LDA predicts that a 5-layer stack of BN in Ab Bc Ca Ab Bc stacking (sites lettered from the bottom, anions in capitals) (remark: not checked against measurements) has a vertical distance between the adjacent surface atomic planes of layers 1 and 2, counted from the bottom of 3.228 Å, a vertical distance between the adjacent surface atomic planes of layers 2 and 3, counted from the bottom of 3.233 Å, a vertical distance between the adjacent surface atomic planes of layers 3 and 4, counted from the bottom of 3.233 Å and a vertical distance between the adjacent surface atomic planes of layers 4 and 5, counted from the bottom of 3.228 Å.

LDA predicts that Co-doped antipolar orthorhombic Pbca Hf0.5Zr0.5O2 with 3.12% Co on the cation sites and 1.56% charge-compensating O vacancies on the O sites (no applied stress, one SQS realization with cell contents Zr16Hf15CoO63) (remark: not checked against measurements) has a min(apc, bpc, cpc) of 4.964 Å, a bpc (apc ≤ bpc ≤ cpc) of 5.024 Å and a longest pseudocubic axis of 5.187 Å.

LAK ΔSCF on r2SCAN geometries gives an O atom (of a hydroxyl; neighbours Zn at 2.02 Å (which has 5 O), Zn at 2.08 Å (4 O), In at 2.39 Å (6 O); H at 0.979 Å; 0.98 Å from the defect) at interstitial H (charge +1; as a hydroxyl; nearest metals Zn at 2.4 Å, Zn at 2.5 Å, Zn at 2.5 Å, In at 2.7 Å and Ga at 2.9 Å) in InGaZnO4 (amorphous) (remark: a learned potential made the glass; without the cell's charged background, about 0.2 eV higher per unit of positive charge) an EB(O 1s) − ⟨EB(O 1s, defect-free film)⟩ of 1.25 eV.

r2SCAN+rVV10 gives the band of the rock of SiH2 bonded to Cl and Ge (one mode per cell) at the reacting site before the step SiH2Cl* → SiH* + HCl(g) (at two bonded surface atoms (Ge-SiH2Cl and Ge-H)) on Si(110) with adsorbed H covering the rest of the surface (cell covering 1.3 square nanometres) a harmonic vibrational frequency of 490 cm^-1 and a harmonic frequency with H replaced by D of 371 cm^-1.

PBEsol + transition-state theory with r2SCAN vibrations gives the Ru adatom on Ru/Si-terminated Pnma Ru2Si(010) (ideal cut) (remark: the same calculation in r2SCAN missed its lab check on pure metals' adatoms; its lowest form is Ru on Si's site plus Si adatom; this ideal face wouldn't be stable in equilibrium) a log10 D_defect (cm²/s) at 300 °C, ∥ [100] of -9.3, a log10 of the mass-transfer surface diffusivity δs·Ds in cm^3/s along [100] at 100 °C, stoichiometric composition of -38.0, a log10 of the mass-transfer surface diffusivity δs·Ds in cm^3/s along [100] at 300 °C, stoichiometric composition of -28.3 and a log10 of the mass-transfer surface diffusivity δs·Ds in cm^3/s along [100] at 400 °C, stoichiometric composition of -25.6.

LC-ωPBE-D3(BJ)/SMD//B3LYP-D4 with no outer waters predicts that the aqueous conversion of [Cu(C6H5O7)(H2O)3]⁻ (octahedral, doublet, ligand bound by 1 alcohol OH and 2 carboxyl O, protonated at coordinated alcohol O) to [Cu(C6H5O7)(H2O)2]⁻ (square pyramidal, doublet, ligand bound by 1 alcohol OH and 2 carboxyl O, protonated at coordinated alcohol O) (balanced by liquid water; ligand, in any protonation state: citrate) (remark: not checked against measurements) has a standard Gibbs energy change (ΔG°, 25 °C) of -7.4 kJ mol⁻¹.

scalar-relativistic Hartree-Fock gives a pair of neutral Br and Hg atoms in vacuum (lowest-energy state found, zero impact parameter, as a function of c.m. collision energy) (remark: not checked against measurements) a closest-approach distance at 1000 eV of 0.706 Å and a closest-approach distance at 3000 eV of 0.516 Å.

ωB97M-V//r2SCAN+rVV10 predicts that trimethylaluminium adsorbed on a full inhibitor layer of bis(dimethylamino)dimethylsilane (bound by SiMe2(NMe2)2 + H* → SiC4H12N* + C2H7N; 2.1 per nm²), less one molecule per cell, on amorphous SiO2 with 4.1 OH per nm² (1.45 nm² cell) (remark: not checked against measurements; one patch of a glass that a learned potential made; the reference layer relaxed to a lower form; the slab has a lower form) has a molecular adsorption energy, E(surface + molecule) − E(surface) − E(molecule) of -1.17 eV.

r2SCAN+rVV10 gives tetragonal (P42/nmc) Hf0.5Zr0.5O2 with Mg on 6.25% of the cation sites and compensating vacancies on 3.12% of the O sites (stress-free, one quasi-random Hf15Zr15Mg2O62 cell) (remark: the tetragonal cell is distorted, and is tetragonal only on average) a calculated density of 7.985 g/cm^3 and an effective polar-mode frequency of 219 cm^-1.

r2SCAN predicts that Th at the Σ3 (112)[1-10] symmetric tilt grain boundary in fcc Ir (substituting on the most compressed Ir site, one solute atom per 0.72 nm²) (remark: this method missed its lab check) has a segregation energy ΔE_seg from a bulk Ir substitutional site (negative if bound) of 0.07 eV.

harmonic transition-state theory on rev-vdW-DF2 gives the reaction Mo(NH)Cl3* → Mo(HCl)NCl2* on Mo/N-terminated β-Mo2N(001) (remark: this method missed its lab check on barriers; the program warned about an electronic state; no saddle was found on the path) a base-10 logarithm of the forward reaction rate constant in s⁻¹ at 200 °C of -8.0, a base-10 logarithm of the forward reaction rate constant in s⁻¹ at 300 °C of -3.9 and a base-10 logarithm of the forward reaction rate constant in s⁻¹ at 400 °C of -1.1.

r2SCAN-D4//ωB97X-D3(BJ) predicts that the gas-phase protolysis Pt(CH2CHCH2)2 + N2H4 → Pt(CH2CHCH2)(NH2NH) + CH3CHCH2 (remark: the same calculation in ωB97M-V missed its lab check on activation energies) has an enthalpy of the singlet transition state relative to the separated reactants at 298 K of 31.5 kJ mol⁻¹.

transition-state theory on optB88-vdW//r2SCAN+rVV10 (no better than guessing on published processes) gives the initial uptake of MoO2Br2 with no inhibitor on Mo native oxide (a-MoO3 model, OH density 4.1 nm⁻²) versus a-SiO2 (OH density 4.1 nm⁻²) (P_prec = 10 Pa) (remark: r2SCAN+rVV10 missed its lab check on sticking probabilities; first steps on ideal surfaces, not a film's selectivity; one patch of a glass that a learned potential made; the limits are for a further step that takes 1 s or no time; the slab has a lower form; this approach missed its lab check on selectivity; uptake on oxidised Mo is rough) a lower limit of log10(uptake rate on oxidized Mo / uptake rate on SiO2) at 250 °C of -3.4, a lower limit of log10(uptake rate on oxidized Mo / uptake rate on SiO2) at 400 °C of -2.6, a lower limit of log10(uptake rate on oxidized Mo / uptake rate on SiO2) at 550 °C of -2.0, an upper limit of lg(R_Mo,ox/R_SiO2) at T = 250 °C of 3.8, an upper limit of lg(R_Mo,ox/R_SiO2) at T = 400 °C of 3.1 and an upper limit of lg(R_Mo,ox/R_SiO2) at T = 550 °C of 2.6.

r2SCAN gives C on Al's site next to C on Al's site in alpha-Al2O3 [R-3c] (charge -4, C1 symmetry) a C–C bond length at the defect of 1.300 Å and a total spin magnetic moment of 0 μB.

r2SCAN gives an O atom (bonded to 3 In at 2.03 to 2.07 Å) in In-Zn-O in the amorphous phase (In:Zn at. ratio 5:1) (quenched structure 2, no defects) (remark: such values missed their lab check; a learned potential made the glass) an electric quadrupole coupling constant C_Q of the O-17 nucleus of 5.38 MHz and an asymmetry ηQ of the quadrupole coupling tensor of 0.43.

r2SCAN+rVV10 gives the TiC/GaN/TiC stack in short circuit ((0001)-oriented wurtzite film, C-terminated (111) electrodes) (8 cation planes thick, rock-salt TiC strained to fit the film, single domain, planes counted from the interface that the polarization points away from) (remark: not checked against measurements; an interface reacted) a DOS(EF) of cation plane 1 of 0.17 per eV per cation, a DOS(EF) of cation plane 2 of 0.0069 per eV per cation, a DOS(EF) of cation plane 3 of 0.00049 per eV per cation, a DOS(EF) of cation plane 4 of 0.00017 per eV per cation, a DOS(EF) of cation plane 5 of 0.00045 per eV per cation and a DOS(EF) of cation plane 6 of 0.0048 per eV per cation.

scalar-relativistic LDA gives a pair of neutral La and Bi atoms in vacuum (lowest state found, referenced to the free atoms) (remark: not checked against measurements; lacks spin-orbit coupling, which matters here) an interatomic potential at 2 Å of 5.932 eV, an interatomic potential at 2.2 Å of 0.361 eV, an interatomic potential at 2.4 Å of -2.504 eV and an interatomic potential at 2.6 Å of -3.646 eV.

rev-vdW-DF2//r2SCAN+rVV10 gives the reaction MoCl5 → MoCl3* + Cl* + Cl* (in which further bonds part too) on bare C54-TiSi2(001) (1.57 nm² cell) (remark: not checked against measurements; other bonds change too; the slab has a lower form) a final-state energy with products adsorbed, relative to reactants at infinite separation of -7.39 eV.

LDA on r2SCAN+rVV10 geometries gives a shorted capacitor of wurtzite AlN (0001) between Pt(001) electrodes (8 cation planes thick, fcc Pt strained to fit the film, abrupt single-domain model) (remark: the same calculation in HSE06 missed its lab check) an electron barrier height for polarization directed away from the interface of 3.05 eV, a Φn (P pointing toward the interface) of 3.17 eV, a Schottky barrier for holes ΦBp (P away from the contact) of 1.28 eV and a depth of the valence-band maximum below the electrode Fermi level (P toward the interface) of 1.16 eV.

B3LYP-D4/C-PCM with no outer waters predicts that aqueous [LaF5]²⁻ (trigonal bipyramidal, singlet) has a zero-point energy (ZPE) of 12.2 kJ mol⁻¹, a harmonic La–ligand symmetric stretching frequency of 362 cm^-1 and a number of atoms coordinated to La of 5.

transition-state theory on r2SCAN+rVV10 predicts that the reaction SiH2(NEt2)2 → SiH(NEt2)2* + H* (SiH2(NEt2)2 = bis(diethylamino)silane) at a full inhibitor layer of butanethiol (bound by BuSH → C4H9* + S* + ½ H2; 2.7 per nm²), less one molecule per cell, on clean (110) surface of tungsten (1.48 nm² slab cell, gas phase at 10 Pa) (remark: not checked against measurements; an unconfirmed saddle; with estimated vibrations) has a log10 of the reverse rate constant in s⁻¹ at 250 °C of 12.8 and a log10 of the fraction of impinging molecules that react at 250 °C of 0.0.

r2SCAN-D4//ωB97X-D3(BJ) gives the gas-phase dissociation InCl2(NMe2) → InCl2 + NMe2 (remark: not checked against measurements) a BDE(0 K) of 2.08 eV.

scalar-relativistic r2SCAN gives an isolated pair of neutral Zn and La atoms (lowest electronic state found, spin-unrestricted) a twice the total spin projection (2S_z) at 0.7 Å of 3, a twice the total spin projection (2S_z) at 0.8 Å of 3, a twice the total spin projection (2S_z) at 0.9 Å of 1, a twice the total spin projection (2S_z) at 1 Å of 1, a twice the total spin projection (2S_z) at 1.1 Å of 1 and a twice the total spin projection (2S_z) at 1.2 Å of 1.

r2SCAN + Landauer transport predicts that Cl at the Σ11 (113)[1-10] symmetric tilt grain boundary in fcc Cu (Cu-site substitution, solute areal density 1.18 nm⁻²) (remark: this method missed its lab check on pure metals' clean boundaries; may not be converged) has an added area-specific resistance vs. the undoped boundary of 0.171 fΩ m², a RA product of 0.236 fΩ m², an average probability of electron reflection of 21.1 % and a specific Landauer conductance (per unit area) of 0.8946 ×10¹⁵ S/m².